Computed values

We ran r²SCAN+rVV10 on In_n (n = 2) on O-precovered Mo(110) (½ ML O in threefold hollows, 2×1 periodicity) (lowest-energy structure lying parallel to the surface) and found that its closest In···In contact within the cluster is 3.11 Å, its shortest adsorbate–O(surface) distance is 2.52 Å, its Q_Bader of the cluster is 0.74 e, its sum of the Hirshfeld spin moments of the cluster atoms is 0.0 μB and its E_adh (vs. isolated cluster at its as-adsorbed geometry, positive if bound) is 4.24 eV.

We ran r²SCAN+rVV10 on a 3-atom In cluster on bare InP(110) (lowest flat-lying form) (remark: the flat form isn't level) and found that its closest In···In contact within the cluster is 3.10 Å, its shortest adsorbate–P(surface) distance is 2.69 Å, its Q_Bader of the cluster is 1.01 e, its sum of the Hirshfeld spin moments of the cluster atoms is 0.4 μB and its E_adh (vs. isolated cluster at its as-adsorbed geometry, positive if bound) is 4.34 eV.

When In_n (n = 4) on O-precovered W(110) (½ ML O in threefold hollows, 2×1 periodicity) (lowest-energy 3D or upright configuration) is calculated with r²SCAN+rVV10 (remark: the heaped form may be barely stable, or a saddle), the closest In···In contact within the cluster is 3.12 Å, the shortest adsorbate–O(surface) distance is 2.42 Å, the Q_Bader of the cluster is 1.25 e, the sum of the Hirshfeld spin moments of the cluster atoms is 0.0 μB and the E_adh (vs. isolated cluster at its as-adsorbed geometry, positive if bound) is 6.13 eV.